When ordered ZnGe0.25Si0.75N2 in P-4 (+1.6% (110) biaxial strain) is calculated with r²SCAN, the energy relative to the unstrained cell is 7.056 meV/atom and the mean in-plane stress, positive in tension is 6.768 GPa.